| compound | space group | case | method | remark | result |
|---|---|---|---|---|---|
| zinc-blende InSb | F-43m | Bi-on-In substitution | r2SCAN+rVV10 with HSE06 band edges | a lower state may be missing; a further charge may be stable; this method missed its lab check | upper limit of the stable charge-state range 1 e |
| ZrSiO4 | I41/amd | interstitial C | DD-RSH-CAM | a lower state may be missing; a further charge may be stable; this method missed its lab check | upper limit of the stable charge-state range 4 e; lowest thermodynamically stable charge state -2 e |
| WO3 | P21/c | Re on W's site | HSE06 | a lower state may be missing; a further charge may be stable | upper limit of the stable charge-state range 1 e; lowest thermodynamically stable charge state -1 e |
| Ga3AlP4 | P-43m | Mg on Ga's site, an ordered alloy | r2SCAN with HSE06 band edges | this method missed its lab check | upper limit of the stable charge-state range 0.00 e; lowest thermodynamically stable charge state -1 e |
| B20 RuSi | - | K interstitial defect | HSE06 | the carriers may be the host's own; a lower state may be missing; the guest may have taken a host atom's site; a further charge may be stable; this method missed its lab check | upper limit of the stable charge-state range 1 e; lowest thermodynamically stable charge state 0.00 e |
| ordered Ga0.25Al0.75P | P-43m | F-on-P substitution, alloy with ordered site occupancies | HSE06 | - | upper limit of the stable charge-state range 2 e; lowest thermodynamically stable charge state 0.00 e |
| ordered GeSe0.75S0.25 | P-1 | Mo interstitial defect, alloy with ordered site occupancies | r2SCAN+rVV10 with HSE06 band edges | a lower state may be missing; a further charge may be stable | upper limit of the stable charge-state range 3 e; lowest thermodynamically stable charge state -2 e |
| ordered Ga0.875Al0.125As | F-43m | Sn-on-Al substitution, alloy with ordered site occupancies | HSE06 | this method missed its lab check | upper limit of the stable charge-state range 1 e; lowest thermodynamically stable charge state 0.00 e |
| tellurantimony (Sb2Te3) | - | Ag interstitial defect | DD-RSH-CAM | a lower state may be missing; this method missed its lab check | upper limit of the stable charge-state range 1 e; lowest thermodynamically stable charge state 0.00 e |
| ordered AlSb0.125As0.875 | F-43m | Au interstitial defect, alloy with ordered site occupancies | DD-RSH-CAM | a lower state may be missing; a further charge may be stable; this method missed its lab check | upper limit of the stable charge-state range 1 e; lowest thermodynamically stable charge state -1 e |
| stibnite Sb2S3 | Pnma | vanadium-on-Sb substitution, Wyckoff position 4c, coordinated by 5 S at an average distance of 2.70 Å | DD-RSH-CAM | a further charge may be stable; this method missed its lab check | upper limit of the stable charge-state range 0.00 e |
| ordered In0.25Al0.75As | P-43m | K-on-Al substitution, alloy with ordered site occupancies | HSE06 | a further charge may be stable | upper limit of the stable charge-state range 1 e; lowest thermodynamically stable charge state -2 e |
| B1 PbS | - | Al-on-Pb substitution | HSE06 | this method missed its lab check | upper limit of the stable charge-state range 1 e; lowest thermodynamically stable charge state 0.00 e |
| ordered Mg0.75Cd0.25Te | P-43m | Be-on-Cd substitution, alloy with ordered site occupancies | DD-RSH-CAM | a charge may not be stable; a further charge may be stable | upper limit of the stable charge-state range 2 e; lowest thermodynamically stable charge state 0.00 e |
| ordered AlSb0.75As0.25 | P-43m | Se-on-As substitution, alloy with ordered site occupancies | DD-RSH-CAM | a further charge may be stable; this method missed its lab check | upper limit of the stable charge-state range 1 e; lowest thermodynamically stable charge state 0.00 e |
| bromellite (BeO) | - | Ce-on-Be substitution | r2SCAN with HSE06 band edges | not checked against measurements | upper limit of the stable charge-state range 2 e; lowest thermodynamically stable charge state -3 e |
| rhombohedral BaTiO3 | R3m | Gd-on-Ti substitution | HSE06 | not checked against measurements | upper limit of the stable charge-state range 1 e; lowest thermodynamically stable charge state -1 e |
| cubic SrTiO3 | - | Mn-on-Sr substitution | r2SCAN with HSE06 band edges | a further charge may be stable; this method missed its lab check | upper limit of the stable charge-state range 2 e; lowest thermodynamically stable charge state 0.00 e |
| zinc-blende BP | F-43m | Bi-on-B substitution | DD-RSH-CAM | a further charge may be stable | upper limit of the stable charge-state range 2 e; lowest thermodynamically stable charge state 0.00 e |
| ordered Ga0.5Al0.5Sb | P-4m2 | Be-on-Ga substitution, alloy with ordered site occupancies | DD-RSH-CAM | this method missed its lab check | upper limit of the stable charge-state range 0.00 e; lowest thermodynamically stable charge state -1 e |
| zinc-blende ZnS | F-43m | Sn-on-S substitution | HSE06 | a further charge may be stable | upper limit of the stable charge-state range 4 e; lowest thermodynamically stable charge state -2 e |
| 2H-MoTe2 | - | Ta interstitial defect | DD-RSH-CAM | a lower state may be missing; this method missed its lab check | upper limit of the stable charge-state range 1 e; lowest thermodynamically stable charge state -1 e |
| ordered Mg0.5Zn0.5Se | P-4m2 | Cl interstitial defect, alloy with ordered site occupancies | HSE06 | a lower state may be missing; a further charge may be stable; the guest may have taken a host atom's site; this method missed its lab check | upper limit of the stable charge-state range 1 e |
| AlSb | F-43m | Li on Al's site | HSE06 | a further charge may be stable | upper limit of the stable charge-state range 0.00 e; lowest thermodynamically stable charge state -2 e |